DFT results

At the r2SCAN+rVV10 level, a free-standing TiO₂(001) thin film (rutile, P42/mnm, 10 cation layers) (2 by 2 cell, each surface having taken up 4 NH₃ for every 84 Å²) (remark: not checked against measurements) shows a surface stress σs parallel to the 9.17 Å side of the cell (+ tensile, − compressive) of -0.20 N/m, a surface stress perpendicular to the 9.17 Å cell edge (tensile positive) of -0.35 N/m and a shear surface stress abs(f12) (axis 1 along the 9.17 Å lattice vector) of 0.02 N/m.